formula; symmetry; system; method; result
SmCrB4; Pbam; NM calculation; r2SCAN; density 6.73 g/cm^3
Ba4Fe2S4I5; I4/m; -; r2SCAN; "density 4.72 g/cm^3; energy relative to competing phases -39 meV/atom; cohesive energy 4.15 eV atom⁻¹"
Y3GaS6; R3; -; r2SCAN; "density 3.75 g/cm^3; energy relative to competing phases 130 meV/atom; cohesive energy 5.18 eV atom⁻¹"
Ba3Ta2O8; R-3m; -; r2SCAN; "density 6.59 g/cm^3; energy relative to competing phases 51 meV/atom; cohesive energy 6.68 eV atom⁻¹"
CaAl2Si2-type BaCd2As2; P-3m1; -; r2SCAN; "density 6.14 g/cm^3; energy relative to competing phases -86 meV/atom; cohesive energy 2.79 eV atom⁻¹"
Hf3Sn; P6_3/mmc; -; r2SCAN; "density 12.69 g/cm^3; energy relative to competing phases 37 meV/atom; cohesive energy 5.88 eV atom⁻¹; density of states at the Fermi level 0.68 per eV per atom"
ScAlB3; Cmcm; -; r2SCAN; "density 3.51 g/cm^3; energy relative to competing phases 30 meV/atom; cohesive energy 5.82 eV atom⁻¹; density of states at the Fermi level 0.21 per eV per atom"
AlSiCN; Pmn2_1; -; r2SCAN+rVV10; "density 3.25 g/cm^3; energy relative to competing phases 53 meV/atom; cohesive energy 6.21 eV atom⁻¹"